Calculated properties

DFT-PBEsol gives BaSrHf2O6 (P4/mmm) (P4/mmm ordering, 67% unlike pairs) an energy relative to the P4/mmm order with 33% unlike pairs of 2.017 meV/atom.